r²SCAN ΔSCF on r²SCAN+rVV10 geometries run on adsorbate-free Si(100) with buckled Si-Si dimers in a p(2×2) arrangement, surface Si atom (bonded to 3 Si, and to C of the adsorbate; 0.4 Å below the adsorbate-free surface's top heavy atom) beside intact adsorbed HCHO, adsorption density 0.85 nm⁻² finished: Si 2p3/2 XPS binding energy referred to the vacuum level of the surface before adsorption and calibrated to a single measured peak = 104.04 eV, ΔE_B(Si 2p3/2) relative to the substrate line = -0.20 eV, initial-state term of ΔE_B(Si 2p3/2) relative to the substrate line = -0.36 eV, Si 2p3/2 final-state shift vs. the substrate line = 0.16 eV